Computed values

In experiments on BAs (F-43m), a = 4.78 Å (zincblende, 298 K). optB86b-vdW predicts that cubic BAs has a cell length a of 4.794 Å. In the lab, GaCuSe2 (I-42d) shows a = 5.614, c = 11.022 Å (chalcopyrite, X-ray diffraction). B3LYP gives chalcopyrite GaCuSe2 a cell length a of 5.746 Å and a c-axis lattice parameter of 11.294 Å.